an O vacancy with added Se near the interface of amorphous Al2O3 on amorphous InGaZnO4, 0.6 Å into the amorphous Al2O3 from interface 1
functional: hybrid DFT (HSE06)
remark: one site in one model; this method missed its lab check
isotropic Se-77 hyperfine coupling of the atom with the most spin (charge state +3): 57.3 MHz